Compound, Space group, System, Functional, Remark, Result
ordered AlP0.2As0.8, R3m, +0.5% biaxial strain in the (0001) plane, revTPSS, -, hole conductivity effective mass (directional harmonic mean) 0.282 m0; strain energy per atom 0.575 meV/atom; mean in-plane stress (negative in compression) 0.822 GPa
Zr4HfO10, Immm, at 12 GPa, GGA-PBEsol, doubtful, hole conductivity effective mass (directional harmonic mean) 0.696 m0
wurtzite MgTe, -, "+3% uniaxial strain along [1-100], other dimensions held", r2SCAN+rVV10, -, hole conductivity effective mass (directional harmonic mean) 0.504 m0; strain energy per atom 5.231 meV/atom; tension-positive uniaxial stress 1.669 GPa
SiO2, P6222, -3.6% uniaxial strain along [1-100], PW91, doubtful, hole conductivity effective mass (directional harmonic mean) 2.322 m0